DFT results

We ran r2SCAN+rVV10 shifted to the HSE06 gap on monoclinic C5H12ClN in P21/c and found that its 589 nm refractive index for polarization 19° off the c-axis is 1.58, its index of refraction along b at a wavelength of 589 nm is 1.69 and its n(589 nm) at 10° from the a axis is 1.70. When NaLi2CuF6 in R3 is calculated with r2SCAN shifted to the HSE06 gap, the ordinary refractive index at 589 nm is 1.57 and the refractive index along the c axis at 589 nm is 1.56. When monoclinic YCuSnSe3 in P21/m is calculated with r2SCAN shifted to the HSE06 gap, the refractive index at 589 nm nearly normal to the bc plane is 3.34, the index of refraction along b at a wavelength of 589 nm is 3.71 and the 589 nm refractive index for polarization 3° off the c-axis is 3.94. When monoclinic Rb3HoEr2O6 in C2/m is calculated with r2SCAN shifted to the HSE06 gap, the RI (λ = 589 nm, ⊥ ab plane) is 1.81, the index of refraction along b at a wavelength of 589 nm is 1.87 and the refractive index at 589 nm for light polarized along a is 1.87. We ran r2SCAN shifted to the HSE06 gap on double perovskite Sr2CuTeO6 and found that its ordinary refractive index at 589 nm is 2.03 and its refractive index along the c axis at 589 nm is 1.97. We ran r2SCAN shifted to the HSE06 gap on monoclinic LiEuB3S6 in Cc and found that its 589 nm refractive index for polarization 5° off the c-axis is 2.00, its index of refraction along b at a wavelength of 589 nm is 2.30 and its refractive index at 589 nm nearly normal to the bc plane is 2.32. We ran r2SCAN+rVV10 shifted to the HSE06 gap on orthorhombic CsZnCmS3 in Cmcm and found that its refractive index at 589 nm for light polarized along a is 2.34, its index of refraction along b at a wavelength of 589 nm is 2.20 and its refractive index along the c axis at 589 nm is 2.35. We ran r2SCAN shifted to the HSE06 gap on tetragonal La3YbCu2O8 in P4mm and found that its ordinary refractive index at 589 nm is 2.63 and its refractive index along the c axis at 589 nm is 2.04. When trigonal Ca3Mg2Cu2Sb4 in P-3m1 is calculated with r2SCAN+rVV10 shifted to the HSE06 gap, the ordinary refractive index at 589 nm is 4.26 and the refractive index along the c axis at 589 nm is 3.92. We ran r2SCAN+rVV10 shifted to the HSE06 gap on Ag(O2)F2 in C2/m and found that its 589 nm refractive index for polarization 37° off the c-axis is 1.49, its n(589 nm) at 36° from the a axis is 1.81 and its index of refraction along b at a wavelength of 589 nm is 2.14. We ran r2SCAN+U+rVV10 shifted to the HSE06 gap on monoclinic Rb2NaTiBr6 in C2/m and found that its index of refraction along b at a wavelength of 589 nm is 1.84, its n(589 nm) at 64° from the a axis is 1.86 and its 589 nm refractive index for polarization 19° off the c-axis is 1.88. When tetragonal Cs2CaYbBi2 in P-4m2 is calculated with r2SCAN+rVV10 shifted to the HSE06 gap, the ordinary refractive index at 589 nm is 2.65 and the refractive index along the c axis at 589 nm is 2.58.